Calculations on one impact of a neutral 50 eV Ar atom on Si(111), with one H on each top Si atom, after 5.2 exchanges per nm² of H for Cl (incident along the normal, aimed at a point 0.1 Å from the highest Si atom, on a line that passes 0.10 Å from H 1.5 Å above the top and 0.10 Å from Si at the top, slab at 0 K, at the moment of the greatest force on the projectile) with r2SCAN+rVV10 on r2SCAN geometries (remark: not checked against measurements; one trajectory, not a mean) yield an E_pot − E_pot(slab at rest, projectile at ∞) of 12.50 eV. With HSE06 on r2SCAN+rVV10 geometries, we obtain for a free-standing (100) film of 6 cation layers cut from non-polar orthorhombic (Pbcn) ZrO2 (indexed on a 5.0 × 5.6 × 5.2 Å cell, with 1 × (O replaced by NH) on each face per 29 Å² cell) (remark: this method missed its lab check; the Pbcn crystal isn't quite a minimum; it may have no barrier to the lower form; sensitive to the arrangement of H; only metastable; the k-mesh can miss a band edge) an ionisation energy I from bulk Ev (mean of top and bottom faces) of 7.47 eV.